Q: What does r2SCAN+U give for CaPuBr6 (space group R-3, #148)?
A: The field gradient Vzz (Ca) is -0.076 ×10²¹ V/m², the field gradient's asymmetry (Ca) is 0.00, the quadrupole coupling size (Ca) is 0.075 MHz, the highest NQR line (Ca) is 0.016 MHz, the field gradient Vzz (Br) is 14.8 ×10²¹ V/m² and the field gradient's asymmetry (Br) is 0.33.

Q: What does DFT (r2SCAN) give for Ti4WIr3 (space group P4/mmm, #123)?
A: The field gradient Vzz (W) is 25.8 ×10²¹ V/m² and the field gradient's asymmetry (W) is 0.00.

Q: What does DFT (r2SCAN) give for HfNbRu2 (space group Pmma)?
A: The field gradient Vzz (Hf) is -1.29 ×10²¹ V/m², the field gradient's asymmetry (Hf) is 0.50, the quadrupole coupling size (Hf) is 105 MHz, the highest NQR line (Hf) is 21.9 MHz, the field gradient Vzz (Nb) is -0.43 ×10²¹ V/m² and the field gradient's asymmetry (Nb) is 0.93.

Task: estimate the DFT (r2SCAN) result for SrPd5P2 (space group Immm, #71).
Answer: field gradient Vzz (Sr) -1.34 ×10²¹ V/m², field gradient's asymmetry (Sr) 0.04, quadrupole coupling size (Sr) 9.85 MHz, highest NQR line (Sr) 1.64 MHz, field gradient Vzz (P) 4.55 ×10²¹ V/m² and field gradient's asymmetry (P) 0.93